Computed values

Q: What does hybrid DFT (HSE06) give for Cs2NaCrCl6 [No. 225]?
A: The calculated min. direct gap is 3.88 eV, the mass density is 3.27 g/cm^3 and the formation energy with respect to competing phases is 1 meV/atom.

Task: estimate the r²SCAN+rVV10 result for Sr2CdSbP(001) [No. 36] (remark: may be polar).
Answer: surface formation energy 0.84 J m-2

Task: estimate the AMSET without the carriers' screening of phonons (r²SCAN's bands fitted to HSE06's, with spin-orbit coupling) result for Tl2P2S6 [No. 71].
Answer: fraction of hole scattering due to polar phonons in the pure crystal at 600 K 98 %, p-type power factor anisotropy at 600 K (AMSET, best-axis peak over worst-axis value at the same doping) 11.3, peak thermoelectric power factor (PF) for holes along the most favorable axis calculated with AMSET at 600 K 7.2 μW/(cm K²), AMSET electrical conductivity at 600 K for a hole concentration of 10¹⁹ cm⁻³ 1 S/cm and hole mobility at p = 10¹⁹ cm⁻³ and 600 K (AMSET) 1 cm²/Vs

Task: estimate the DFT (r2SCAN) result for CsSH(112) [No. 87].
Answer: surface formation energy 0.17 J m-2

Q: What does r²SCAN+U give for Na4ZnO3 [Cc]?
A: The mass density is 2.91 g/cm^3 and the formation energy with respect to competing phases is 28 meV/atom.

Task: estimate the Boltzmann equation in r²SCAN+rVV10, with Po's mass set to 127.6 result for LiGaPo2 [I-42d] (temperature: 300, mass of: Po, mass: 127.6).
Answer: r2SCAN Boltzmann-transport lattice thermal conductivity κ_lat at 300 K, averaged over x, y and z, with the mass of one element artificially changed 2.42 W m⁻¹ K⁻¹, largest eigenvalue of κ_lat (r2SCAN, phonon BTE, T = 300 K, one element's mass altered) 2.68 W m⁻¹ K⁻¹, κ_lat along the lowest-conductivity axis (T = 300 K, BTE, r²SCAN, mass of one atomic species changed) 2.29 W m⁻¹ K⁻¹, ratio of κph along the most conductive direction to that along the least conductive at 300 K with one element assigned a different mass (Boltzmann transport, r²SCAN meta-GGA) 1.17, mean phonon thermal conductivity of the isotopically pure crystal at 300 K from the Boltzmann transport equation in r2SCAN, with the mass of one element altered 2.43 W m⁻¹ K⁻¹ and average phonon linewidth-to-frequency ratio at 300 K from the r2SCAN Boltzmann transport equation with the mass of one element modified 1.58 %

Task: estimate the r²SCAN+U, with independent particles result for Sr3FeWO7 [No. 107] (gap: own, wavelength: 264, period: 106, width: 32, height: 160).
Answer: thin-film refractive index (n) at λ = 264 nm 2.43 and extinction coefficient κ of the film at a wavelength of 264 nm 0.72

Q: What does r²SCAN+rVV10 give for Sc2N [No. 166]?
A: The ratio of the two largest principal plasma energies (smaller/larger) is 1, the solar-weighted absorptance of a planar surface is 53 %, the visible light transmission (VLT) at 10 nm film thickness is 47 %, the LSPR quality factor −ε′/ε″ (λ = 633 nm) is 0.00, the reflectivity at 633 nm is 48 % and the ΔR between polarizations at 633 nm is 14 points.

Q: What does DFT (r2SCAN) give for Ba3(BO3)As [No. 194]?
A: The modulus of elasticity in shear is 30 GPa and the E is 74 GPa.

Q: What does DFT (r2SCAN) give for Li3AgGa [No. 11]?
A: The r2SCAN electron-phonon resistivity at 300 K in the lowest-resistivity direction, including any SOC correction is 13.28 uOhm cm.

Task: estimate the DFT (r2SCAN) result for Sc8HfN6(2-1-16) [No. 148].
Answer: work function 2.55 eV

Task: estimate the DFT (r2SCAN) result for InCr4S8 [No. 216].
Answer: calculated energy band gap 0.00 eV